Computed values

crystal & system & functional & remark & result \\
\hline
gas-phase reaction Rh(CO)4 → Rh(CO)3 + CO & - & a collision-limit estimate on CCSD(T)//PBE0-D3(BJ) & not checked against measurements & upper-bound log10 k(p→∞) at 200 °C, with k in s⁻¹ 9.1; upper-bound log10 k(p→∞) at 300 °C, with k in s⁻¹ 10.7; upper-bound log10 k(p→∞) at 400 °C, with k in s⁻¹ 11.9 \\
C guest atom in an interstitial hole of the asymmetric 70° (10 -6 -4 1)/(8 -6 -2 -9) grain boundary of A3 (hcp) Ru & site 49 of 94, sorted from most to least stable with an ML potential, 0.99 solute atoms nm⁻² & r2SCAN + Landauer transport & this method missed its lab check on pure metals' clean boundaries & Δγ_GB (specific resistance change from the clean GB) 0.041 fΩ m²; area-specific resistance 0.800 fΩ m²; 1 − T̄ for electrons incident from the (10 -6 -4 1) grain (T̄ = mean transmission probability) 53.0 %; 1 − T̄ for electrons incident from the (8 -6 -2 -9) grain (T̄ = mean transmission probability) 58.6 %; area-normalised Landauer conductance, G/A 0.6972 ×10¹⁵ S/m² \\
adsorbed ruthenium cluster of 2 atoms on clean RuO₂(110) & most stable isomer not lying flat on the surface & DFT (PBEsol) & the slab's magnetism may be an artefact & smallest Ru-Ru separation within the cluster 2.05 angstrom; minimum distance to surface O atoms 1.93 angstrom; Σq_Bader over the cluster atoms 0.76 e; cluster net spin magnetic moment from Hirshfeld analysis 1.7 Bohr magnetons; adhesion energy from a single-point free-cluster reference at the supported geometry (positive if bound) 3.82 eV \\
an isolated pair of neutral Be and Si atoms & lowest electronic state found, positive if the Si end is positive & scalar-relativistic r2SCAN & - & electric dipole moment at an internuclear distance of 0.6 Å 1.40 D; electric dipole moment at an internuclear distance of 0.7 Å 0.94 D; electric dipole moment at an internuclear distance of 0.8 Å 0.55 D; electric dipole moment at an internuclear distance of 0.9 Å 0.27 D; electric dipole moment at an internuclear distance of 1 Å 0.10 D; electric dipole moment at an internuclear distance of 1.1 Å -0.02 D \\